Calculated properties

Q: What does HSE06 defect energies in mass action give for a 4H-SiC crystal grown in hydrogen (10^−1.7 bar, 1875 °C, anion share 1) with Al incorporated at 10^17.8 cm⁻³ (remark: hydrogen from H2 or its compound with the anion, whichever gives it the lower chemical potential)?
A: The log10 of the hole concentration in cm⁻³ is 16.91, the log10 of the number of compensating elementary charges per cm³ is 12.85 and the dopant supersaturation is -1.55 eV.